DFT results

PdNiSi (P-62m, no. 189); DFT-PBEsol; lattice constant a 6.093 angstrom; lattice parameter c 3.445 angstrom; theoretical density 8.689 g/cm^3; ⟨d$_{NN}$⟩ 2.355 angstrom; minimum distance between any two atoms 2.313 angstrom
In$_{2}$Ga$_{4}$Se$_{3}$S$_{3}$ (Cm, no. 8), free-standing 2D crystal, 2 monolayers; HSE06@PBE (remark: doubtful); electron affinity 4.0 eV